Calculated properties

Formula	Case	Theory	Shortest adsorbate-to-substrate C–Ru bond distance [angstrom]
atomic C coadsorbed with 5.9 preadsorbed CO per nm² on Ru(0001)	A = 1.02 nm²	rev-vdW-DF2	1.90